Simulation summary

rev-vdW-DF2 run on NO on clean Ti(0001), coverage 0.84 per nm², intact (remark: the program warned about an electronic state; at best metastable, as a reacted form is lower in r2SCAN+rVV10) finished: shortest bond from adsorbate N to surface Ti = 1.93 Å
ωB97M-V//ωB97X-D3(BJ) run on gaseous GeMe2I⁺, cation of: iododimethylgermanium finished: ground-state spin multiplicity = 1
PBE0-D3(BJ) on r2SCAN+rVV10 geometries run on amorphous-phase SiO₂, reaction Si-O + HF → Si-F + H-O of one molecule with one Si-O bond, at one 1.62 Å bond picked as typical, with the attacked Si bonded to 4 O, and the leaving O to 2 Si at an angle of 128° to the bond (remark: barely checked against measurements; a learned potential made the glass; probably about 0.2 eV too low, to judge by coupled cluster on molecules) finished: transition-state energy (relative to the free gas and the empty glass) = 1.05 eV, activation barrier (from the molecule's lowest state beside the bond) = 1.29 eV
r2SCAN on HSE06 geometries run on 4H-SiC, V_Si, 4H polytype, charge -3, spin 1/2, on the quasi-cubic site of Si, about Cs symmetry, nucleus: C with 3 Si at 1.78 to 1.79 Å, 3.39 Å from the atom with the most spin, mean of 2 alike (remark: in a test radical the isotropic part was over 25% off the all-electron value) finished: isotropic ¹³C hyperfine coupling a = 17.0 MHz, axial ¹³C hyperfine coupling b (A∥ = a + 2b) = 7.27 MHz
r2SCAN+rVV10 run on Si(001)-(2×1) with all other surface sites capped by H, reaction GeH2* → Ge* + H2(g) (elimination from an adsorbed fragment; the group's H leaves with one of its own H atoms) bridging neighbouring atoms of two dimers in one row (Si and Si), 2.36 nm² cell finished: H-H distance at the transition state (a bond that the reaction forms) = 1.24 Å, Ge-H distance at the transition state (a bond that the reaction breaks, shorter of two) = 1.62 Å, Ge-H distance at the transition state (a bond that the reaction breaks, longer of two) = 1.68 Å, lower bound on the transition state's imaginary frequency = 1180 cm-1
DFT (r2SCAN) run on Ga₂O₃ [C2/m, monoclinic], β-gallia-type structure, axes b < c < a, β = 104°, in biaxial tension in (010), equal strains in the plane, free along its normal (remark: past the first instability in r2SCAN) finished: strain normal to the plane (at 8% biaxial strain) = -3.4 %, strain normal to the plane (at 8.5% biaxial strain) = -3.5 %, strain normal to the plane (at 9% biaxial strain) = -3.7 %, strain normal to the plane (at 10% biaxial strain) = -3.8 %, strain normal to the plane (at 11% biaxial strain) = -3.8 %, strain normal to the plane (at 12% biaxial strain) = -3.8 %
ωB97M-V/SMD//B3LYP-D4 run on Y-O bond breaking by HF(aq) in Y₂O₃ modeled as an Y(OH)F(H₂O)-OY(OH)₂(H₂O) cluster, 3 further explicit waters, etchant at 1 mol/L, a path on which the metal first binds the new group (remark: this method missed its lab check; in ωB97M-V/SMD it lies below a neighboring minimum, so is no barrier from that side; includes the metal's uptake of water; the metal may hold too few waters; forms with a further bridge, which can be much lower, were left out) finished: Gibbs energy of the second transition state relative to the separated reactants (2 H transfers, 25 °C) = -85.0 kJ/mol
transition-state theory on r2SCAN+rVV10 run on clean ruthenium (0001) surface, tricarbonyl(trimethylenemethane)ruthenium adsorbed on a full inhibitor layer of ethanol (bound by EtOH → C2H5O* + ½ H2; 5.7 per nm²), less one molecule per cell,, 1.57 nm² cell, gas at 10 Pa (remark: not checked against measurements; it binds more strongly between the inhibitors; with estimated vibrations) finished: log10 of the equilibrium fractional coverage by the intact molecule, ignoring reactions (250 °C) = -10.4
hybrid DFT (HSE06) run on P21/c ZrO₂ with 12.5% of the cations replaced by Si, stress-free, one quasi-random Zr28Si4O64 cell (remark: the monoclinic phase is strongly distorted; a more distorted form of the stress-free monoclinic phase is lower) finished: mean static permittivity (at fixed strain) = 21.2, lowest principal static permittivity (at fixed strain) = 17.8, middle principal static permittivity (at fixed strain) = 21.3, highest principal static permittivity (at fixed strain) = 24.5
DFT (LDA) run on tetragonal (P42/nmc) phase of Hf₀.₅Zr₀.₅O₂ doped with Zn on 3.12% of cation sites, with 1.56% of the O sites vacant for charge compensation, stress-free, one quasi-random Zr16Hf15ZnO63 cell (remark: not checked against measurements) finished: mean optical permittivity = 5.36
HSE06+D3(BJ)//r2SCAN+rVV10 run on a 4-atom Ta cluster on hydroxylated α-Al2O3(0001), with 15.3 bridging OH per nm², lowest form found, unreacted with the surface (remark: the same calculation in r2SCAN+rVV10 missed its lab check; rests on an intact structure that is metastable against reacting with the surface) finished: binding energy per atom against isolated adatoms (positive if bound) = 2.88 eV, binding energy per atom against free atoms (positive if bound) = 4.45 eV, energy to split into adsorbed clusters of 2 and 2 atoms = 5.72 eV
PBEsol + Boltzmann transport with a constant mean free path run on Na₂HgPb [Cmcm, orthorhombic], r2SCAN structure, axes c < b < a (remark: not checked against measurements) finished: transverse orbital magnetoresistance Δρ/ρ (averaged over three axes, with field times mean free path at 100 T nm) = 5.8 %, transverse orbital magnetoresistance Δρ/ρ (averaged over three axes, with field times mean free path at 1000 T nm) = 140 %, longitudinal orbital magnetoresistance Δρ/ρ (averaged over three axes, with field times mean free path at 100 T nm) = 2.3 %, longitudinal orbital magnetoresistance Δρ/ρ (averaged over three axes, with field times mean free path at 1000 T nm) = 31 %
r2SCAN-D4//PBE0-D3(BJ) run on the gas-phase reaction WOF4 + SiH4 → W(O)HF3 + SiH3F (remark: not checked against measurements) finished: reaction enthalpy at 298 K = 23.5 kJ/mol
transition-state theory on optB88-vdW//r2SCAN+rVV10 run on a-Ta₂O₅ with a surface OH coverage of 4.7 per nm², reaction Ru(acac)3 → Ru(acac)2* + acac* (Ru(acac)3 = tris(acetylacetonato)ruthenium), 1.27 nm² cell, gas at 10 Pa (remark: r2SCAN+rVV10 missed its lab check on sticking probabilities; a lower path may exist; crowded by its periodic images; one patch of a glass that a learned potential made; other bonds change too; the product can fall back, so it assumes a further step that takes 1 s; the saddle may be that of another motion; the slab has a lower form; with estimated vibrations) finished: log10 of the net rate per site in s⁻¹, ignoring competing reactions (150 °C) = -21.5, log10 of the net rate per site in s⁻¹, ignoring competing reactions (250 °C) = -17.3, log10 of the net rate per site in s⁻¹, ignoring competing reactions (350 °C) = -15.7, log10 of the net rate per site in s⁻¹, ignoring competing reactions (450 °C) = -15.9
r2SCAN+rVV10 run on tetragonal P42/nmc Hf₀.₅Zr₀.₅O₂, clamped to the polar phase's (111) plane at -1% biaxial strain, in its own lowest orientation, one quasi-random Hf16Zr16O64 cell finished: mean Bader charge of Hf = 2.74 e, mean Bader charge of Zr = 2.70 e, mean Bader charge of O = -1.36 e
PBEsol ΔSCF on r2SCAN+rVV10 geometries run on amorphous InGaZnO₄ surface at a coverage of 6.9 OH per nm², surface In atom (bonded to 5 O; 4.1 Å below the adsorbate-free surface's top heavy atom; one of 2 alike) beside the adsorbed product of the step O-H* + O-Mg(C5H5)* → (O)2Mg* + CpH (earlier: MgCp2 binds at O-H and loses Cp as CpH), coverage 0.86 per nm² (remark: its lab check passed, but had no case like this; one small patch, and a learned potential made the glass; the surface is metastable, as it has a lower form; the product may have lower forms) finished: core-level In 3d5/2 binding-energy shift (relative to the substrate's own line) = -0.01 eV